DFT results

| crystal | symmetry | system | theory | Seebeck coefficient (1e+18 cm⁻³ doping, 900 K) [μV K⁻¹] | Seebeck coefficient (1e+19 cm⁻³ doping, 900 K) [μV K⁻¹] | Seebeck coefficient (1e+20 cm⁻³ doping, 900 K) [μV K⁻¹] | Seebeck coefficient (1e+21 cm⁻³ doping, 900 K) [μV K⁻¹] |
|---|---|---|---|---|---|---|---|
| AuAsO₄ | C2/c, #15 | electrons | r2SCAN+SOC | -834 | -635 | -437 | -238 |